Calculated properties

(11-1)-oriented WK2OF6 surface (Cm, #8) | r2SCAN+U+rVV10 | surface formation energy: 0.2 J/m²
(001)-oriented HfGeBr4Cl2 surface (P1, #1) | r2SCAN meta-GGA | surface formation energy: 0.0 J/m²
(11-21)-oriented SnAl2Ga3KP6 surface (P63mc, #186) | r2SCAN meta-GGA (remark: may be polar) | surface formation energy: 0.9 J/m²
YMg4Nb3 (P4/mmm), (001) surface | r2SCAN meta-GGA | surface formation energy: 0.9 J/m²